We ran HSE06-D3(BJ)//r2SCAN+rVV10 on a full inhibitor layer of imidazole (bound by imidazole → imidazole*) on amorphous Al2O3 with 7.2 OH per nm² (1.11 nm² cell, 1.8 molecules per nm²) (remark: r2SCAN+rVV10 missed its lab check on layers' densities and losses; one more molecule would fit; one patch of a glass that a learned potential made; the slab has a lower form) and found that its mean reaction energy per molecule is -1.30 eV and its reaction energy of putting back the most weakly held molecule is -1.11 eV.

We ran optB88-vdW//r2SCAN+rVV10 on a full inhibitor layer of 1,3-diisopropylimidazol-2-ylidene (bound by IiPr → C9H15N2* + ½ H2) on pristine W(110) (1.48 nm² cell, 1.3 molecules per nm²) (remark: r2SCAN+rVV10 missed its lab check on layers' densities and losses) and found that its mean reaction energy per molecule is -3.18 eV and its reaction energy of putting back the most weakly held molecule is -3.12 eV.

We ran RPBE//r2SCAN+rVV10 on a full inhibitor layer of trimethoxy(propyl)silane (bound by Si(nPr)(OMe)3 → SiC6H15O3* + ½ H2) on pristine Cu(111) (1.48 nm² cell, 2.0 molecules per nm²) (remark: r2SCAN+rVV10 missed its lab check on layers' densities and losses; the full layer is bonded otherwise than a lone molecule; the full layer is unfavourable at 200 °C and 100 Pa; this layer may not form) and found that its mean reaction energy per molecule is 2.33 eV and its reaction energy of putting back the most weakly held molecule is 2.77 eV.

We ran r2SCAN+rVV10 on a full inhibitor layer of benzaldehyde (bound by benzaldehyde + H* → C7H7O*) on a-SiO2 slab with 4.1 surface OH per nm² (1.45 nm² cell, 3.4 molecules per nm²) (remark: this method missed its lab check on layers' densities and losses; one patch of a glass that a learned potential made; the slab has a lower form; this layer may not form) and found that its mean reaction energy per molecule is -0.63 eV and its reaction energy of putting back the most weakly held molecule is -0.51 eV.

When a full inhibitor layer of trimethylamine (bound by NMe3 → C3H8N* + ½ H2) on bare TiN(100) surface (1.78 nm² cell, 2.8 molecules per nm²) is calculated with RPBE//r2SCAN+rVV10 (remark: r2SCAN+rVV10 missed its lab check on layers' densities and losses; its electronic state is in doubt; this layer may not form), the mean reaction energy per molecule is 0.90 eV and the reaction energy of putting back the most weakly held molecule is 1.15 eV.

When a full inhibitor layer of butanoic acid (bound by nPrCOOH + OH* → C4H7O2* + H2O) on a-HfO2 slab with 6.7 surface OH per nm² (1.19 nm² cell, 5.0 molecules per nm²) is calculated with ωB97M-V//r2SCAN+rVV10 (remark: r2SCAN+rVV10 missed its lab check on layers' densities and losses; one patch of a glass that a learned potential made), the mean reaction energy per molecule is -0.73 eV and the reaction energy of putting back the most weakly held molecule is -0.24 eV.

When a full inhibitor layer of trimethoxy(propyl)silane (bound by Si(nPr)(OMe)3 → SiC6H15O3* + ½ H2) on pristine Pt(111) (1.67 nm² cell, 1.8 molecules per nm²) is calculated with r2SCAN+rVV10 (remark: this method missed its lab check on layers' densities and losses), the mean reaction energy per molecule is -1.10 eV and the reaction energy of putting back the most weakly held molecule is -0.97 eV.

We ran r2SCAN+rVV10 on a full inhibitor layer of 3-hexyne (bound by hexyne + H* → C6H11*) on a-TiO2 slab with 4.1 surface OH per nm² (1.46 nm² cell, 2.7 molecules per nm²) (remark: this method missed its lab check on layers' densities and losses; one patch of a glass that a learned potential made; sensitive to the site) and found that its mean reaction energy per molecule is -1.76 eV and its reaction energy of putting back the most weakly held molecule is -1.62 eV.

When a full inhibitor layer of butylphosphonic acid (bound by BuPO3H2 + OH* → PC4H10O3* + H2O) on a-WO3 surface (4.1 OH nm⁻²) representing the native oxide of tungsten (1.46 nm² cell, 1.4 molecules per nm²) is calculated with ωB97M-V//r2SCAN+rVV10 (remark: r2SCAN+rVV10 missed its lab check on layers' densities and losses; one more molecule would fit; one patch of a glass that a learned potential made), the mean reaction energy per molecule is -1.16 eV and the reaction energy of putting back the most weakly held molecule is -1.11 eV.

When a full inhibitor layer of isopropanol (bound by iPrOH → C3H7O* + H*, opening a bond of the surface) on amorphous Si3N4 surface with 4.3 NH2 nm⁻² and 4.3 NH nm⁻² (1.16 nm² cell, 1.7 molecules per nm²) is calculated with optB88-vdW//r2SCAN+rVV10 (remark: r2SCAN+rVV10 missed its lab check on layers' densities and losses; one more molecule would fit; one patch of a glass that a learned potential made; sensitive to the site; the slab has a lower form; this layer may not form), the mean reaction energy per molecule is -1.73 eV and the reaction energy of putting back the most weakly held molecule is -1.67 eV.

When a full inhibitor layer of hexamethyldisilazane (bound by SiMe3(NHSiMe3) → SiC3H10N* + SiC3H9*) on pristine Mo(110) (1.54 nm² cell, 1.3 molecules per nm²) is calculated with RPBE//r2SCAN+rVV10 (remark: r2SCAN+rVV10 missed its lab check on layers' densities and losses), the mean reaction energy per molecule is -0.09 eV and the reaction energy of putting back the most weakly held molecule is 0.05 eV.

We ran rev-vdW-DF2//r2SCAN+rVV10 on a full inhibitor layer of butanal (bound by butanal → C4H7O* + ½ H2) on bare Ru(0001) (1.57 nm² cell, 3.8 molecules per nm²) (remark: r2SCAN+rVV10 missed its lab check on layers' densities and losses) and found that its mean reaction energy per molecule is -1.18 eV and its reaction energy of putting back the most weakly held molecule is -0.95 eV.